{"compound": "W2S3O3", "space_group": "Fmmm", "method": "PET-MAD-S 1.6 (machine-learned potential)", "bulk elastic modulus [GPa]": 158}
{"compound": "ordered In0.6Ga0.4As0.2Sb0.8", "space_group": "R3m", "system": "(11-20) slab, film thickness 6.8 Å", "method": "revPBE+D3(BJ)", "electron affinity χ [eV]": 4.10}
{"compound": "NiAs-type LaI", "method": "DFT (PBEsol)", "remark": "doubtful: it includes the strain energy of another functional's geometry", "ΔHf [eV/atom]": -1.35}
{"compound": "Mn3Ir", "space_group": "P63/mmc", "system": "(10-10) slab, film thickness 8.8 Å", "method": "DFT (PBEsol)", "remark": "doubtful", "surface energy σ [J/m2]": 3.16}
{"compound": "ε-GaSe", "system": "Ge-for-Ga substitution (Ge_Ga) (site 1 of 2), 25% Ge-doped", "method": "DFT-LDA", "theoretical HOMO-LUMO energy gap ΔEHL [eV]": 0.000}
{"compound": "TaSTe", "space_group": "I-4m2", "system": "neutral Ta vacancy (V_Ta), 24-site supercell, all Δμ = 0 relative to the elemental phases", "method": "DFT (PBEsol)", "formation enthalpy [eV]": 2.45}
{"compound": "hexagonal WC", "system": "P-for-C substitution (P_C), 1 in every 18 substituted", "method": "DFT (PBEsol)", "substitution energy E_sub [eV]": 0.92}
{"compound": "Ge3C", "space_group": "R3m", "method": "DFT (PBEsol)", "ΔHf [eV/atom]": 0.56}
{"compound": "AgCu", "space_group": "R-3m", "method": "DFT (PBEsol)", "ΔHf [eV/atom]": 0.12}
{"compound": "InSb", "system": "(110) slab, film thickness 11.7 Å", "method": "r2SCAN meta-GGA", "remark": "doubtful: it includes the strain energy of another functional's geometry", "surface energy σ [J/m2]": 0.45}
{"compound": "ordered InSe0.5S0.5", "space_group": "R3m", "system": "two-dimensional structure, 1L nanosheet", "method": "HSE06@PBE", "remark": "doubtful", "ionization energy [eV]": 6.80}
{"compound": "Li2NbOsO6", "space_group": "R3", "system": "Pt substituting for Li (site 1 of 2), 1 in 8", "method": "DFT-LDA", "remark": "doubtful", "average DOS within approximately ±0.4 eV of the Fermi level [states/eV per atom]": 0.516}